Q: What does DFT-r2SCAN give for NaHgSbS4 (No. 82) (constrained to the NaHgPS4 lattice)?
A: The ⟨d_NN⟩ is 2.422 Å and the average distance from the Sb site to its 4 nearest neighbors is 2.345 Å.

Task: estimate the DFT-r2SCAN result for Au3InSb2 (No. 139) (sheared by +5.4% between the [100] and [001] axes).
Answer: ⟨d_NN⟩ 2.782 Å, minimum first-shell distance around Au 2.743 Å and longest Au–neighbour distance in the first coordination sphere 3.017 Å

Task: estimate the DFT-r2SCAN result for MgHg2O3 (No. 164) (constrained to the MgCd2O3 lattice).
Answer: ⟨d_NN⟩ 2.236 Å and average distance from the Hg site to its 6 nearest neighbors 2.376 Å

Task: estimate the DFT-r2SCAN result for LiAuH2 (No. 166) (uniaxial ε_[0001] = +3%, ε_⊥ = 0).
Answer: ⟨d_NN⟩ 1.743 Å, minimum first-shell distance around H 1.651 Å and longest H–neighbour distance in the first coordination sphere 1.651 Å

Task: estimate the DFT-PBEsol result for GaTaSe4 (No. 13) (constrained to the InTaSe4 lattice).
Answer: ⟨d_NN⟩ 2.463 Å and average distance from the Ga site to its 6 nearest neighbors 2.726 Å

Q: What does DFT-r2SCAN give for ordered Nb0.5Ta0.5Mo2 (No. 65) (sheared by +1.5% between the [100] and [001] axes)?
A: The ⟨d_NN⟩ is 2.746 Å, the minimum first-shell distance around Mo is 2.722 Å and the longest Mo–neighbour distance in the first coordination sphere is 2.793 Å.

Task: estimate the DFT-r2SCAN result for Nb2V3Fe (No. 166) ((0001) biaxial strain, ε_∥ = +3%, ε_⊥ = 0).
Answer: ⟨d_NN⟩ 2.620 Å, minimum first-shell distance around Fe 2.485 Å and longest Fe–neighbour distance in the first coordination sphere 2.485 Å

Q: What does DFT-PBEsol give for VS (Pnma) (+1.5% shear strain between [001] and [100])?
A: The ⟨d_NN⟩ is 2.304 Å, the minimum first-shell distance around S is 2.291 Å and the longest S–neighbour distance in the first coordination sphere is 2.488 Å.

Q: What does DFT-r2SCAN give for ReAg8 (No. 139) (constrained to the RePt8 lattice)?
A: The ⟨d_NN⟩ is 2.771 Å and the average distance from the Ag site to its 12 nearest neighbors is 2.781 Å.

Q: What does DFT-r2SCAN give for Y6MoO12 (No. 148) (uniaxial ε_[11-20] = +3%, ε_⊥ = 0)?
A: The ⟨d_NN⟩ is 2.110 Å, the minimum first-shell distance around O is 1.931 Å and the longest O–neighbour distance in the first coordination sphere is 2.310 Å.

Q: What does DFT-r2SCAN give for Zr3Ti3Sn2P (No. 189) (constrained to the Zr3Ti3Ge2P lattice)?
A: The ⟨d_NN⟩ is 2.613 Å and the average distance from the Sn site to its 9 nearest neighbors is 2.822 Å.

Task: estimate the DFT-PBEsol result for AuZn (No. 51) (constrained to the AuAg lattice).
Answer: ⟨d_NN⟩ 2.813 Å and average distance from the Zn site to its 12 nearest neighbors 2.881 Å

Q: What does DFT-r2SCAN give for Ba3As2P4N8O6 (No. 2) (uniaxial ε_[001] = +2.4%, ε_⊥ = 0)?
A: The ⟨d_NN⟩ is 1.758 Å, the minimum first-shell distance around Ba is 2.739 Å and the longest Ba–neighbour distance in the first coordination sphere is 3.244 Å.

Task: estimate the DFT-r2SCAN result for Cu2MgGeS2Te2 (No. 42) (constrained to the Cu2CdGeS2Te2 lattice).
Answer: ⟨d_NN⟩ 2.418 Å and average distance from the Mg site to its 4 nearest neighbors 2.664 Å

Task: estimate the DFT-r2SCAN result for BaY2S2Se2 (Cccm) (on the lattice of BaIn2S2Se2).
Answer: ⟨d_NN⟩ 2.689 Å and average distance from the Y site to its 4 nearest neighbors 2.658 Å

Task: estimate the DFT-r2SCAN result for WPt2Cu (P4/mmm) (+1.5% biaxial strain in the (100) plane, other dimensions held).
Answer: ⟨d_NN⟩ 2.727 Å, minimum first-shell distance around Cu 2.718 Å and longest Cu–neighbour distance in the first coordination sphere 2.821 Å

Task: estimate the DFT-r2SCAN result for SrMg2Se3 (No. 71) (constrained to the CaMg2Se3 lattice).
Answer: ⟨d_NN⟩ 2.708 Å and average distance from the Sr site to its 6 nearest neighbors 2.934 Å

Q: What does DFT-PBEsol give for BaYSb (No. 129) (constrained to the BaCaSb lattice)?
A: The ⟨d_NN⟩ is 3.331 Å and the average distance from the Y site to its 8 nearest neighbors is 3.326 Å.

Task: estimate the DFT-HSE06 result for ordered MgS0.8Te0.2 (No. 119) ((001) biaxial strain, ε_∥ = +2.25%, ε_⊥ = 0).
Answer: ⟨d_NN⟩ 2.535 Å, minimum first-shell distance around Te 2.770 Å and longest Te–neighbour distance in the first coordination sphere 2.770 Å

Task: estimate the DFT-r2SCAN result for Li3TaSe2Te2 (No. 35) (uniaxial ε_[010] = +1.5%, ε_⊥ = 0).
Answer: ⟨d_NN⟩ 2.533 Å, minimum first-shell distance around Li 2.605 Å and longest Li–neighbour distance in the first coordination sphere 3.291 Å

Q: What does DFT-r2SCAN give for HfSi2 (Cmcm) (on the lattice of NbSi2)?
A: The ⟨d_NN⟩ is 2.495 Å and the average distance from the Hf site to its 10 nearest neighbors is 2.713 Å.

Task: estimate the DFT-HSE06 result for CsBaBr3 (No. 167) (constrained to the CsPbBr3 lattice).
Answer: ⟨d_NN⟩ 3.140 Å and average distance from the Ba site to its 6 nearest neighbors 3.072 Å

Task: estimate the DFT-r2SCAN result for Co3PtN (No. 221) ((001) biaxial strain, ε_∥ = +2%, ε_⊥ = 0).
Answer: ⟨d_NN⟩ 2.073 Å, minimum first-shell distance around Co 1.895 Å and longest Co–neighbour distance in the first coordination sphere 1.933 Å

Q: What does DFT-r2SCAN give for Sr2Al3Ge (No. 166) (constrained to the Sr2Al3Sn lattice)?
A: The ⟨d_NN⟩ is 3.098 Å and the average distance from the Ge site to its 6 nearest neighbors is 3.045 Å.

Task: estimate the DFT-r2SCAN result for Ag3SO4F (No. 215) (constrained to the Ag3SeO4F lattice).
Answer: ⟨d_NN⟩ 1.958 Å and average distance from the S site to its 4 nearest neighbors 1.491 Å

Task: estimate the DFT-r2SCAN result for ZrMo2N3 (No. 187) (constrained to the ZrNb2N3 lattice).
Answer: ⟨d_NN⟩ 2.193 Å and average distance from the Mo site to its 6 nearest neighbors 2.186 Å

Task: estimate the HSE06+D3 result for LuHTeSe (No. 6) (constrained to the YHTeSe lattice).
Answer: ⟨d_NN⟩ 2.237 Å and average distance from the Lu site to its first coordination shell 3.031 Å

Q: What does DFT-r2SCAN give for AgY2ScC (No. 123) (constrained to the MgY2ScC lattice)?
A: The ⟨d_NN⟩ is 2.593 Å and the average distance from the Ag site to its 12 nearest neighbors is 3.448 Å.

Q: What does DFT-r2SCAN give for HfVW2 (No. 216) (constrained to the NbVW2 lattice)?
A: The ⟨d_NN⟩ is 2.732 Å and the average distance from the Hf site to its 8 nearest neighbors is 2.732 Å.

Q: What does DFT-r2SCAN give for Rb2TeS2 (Cmc21) (+3% biaxial strain in the (001) plane, other dimensions held)?
A: The ⟨d_NN⟩ is 2.848 Å, the minimum first-shell distance around Rb is 3.472 Å and the longest Rb–neighbour distance in the first coordination sphere is 4.120 Å.

Task: estimate the DFT-r2SCAN result for ordered SnSe0.5Te0.5 (No. 25) (constrained to the Pb2SeTe lattice).
Answer: ⟨d_NN⟩ 2.956 Å and average distance from the Sn site to its 6 nearest neighbors 3.215 Å

Task: estimate the DFT-r2SCAN result for ZnTl2Se4 (No. 82) (constrained to the ZnIn2Se4 lattice).
Answer: ⟨d_NN⟩ 2.517 Å and average distance from the Tl site to its 4 nearest neighbors 2.671 Å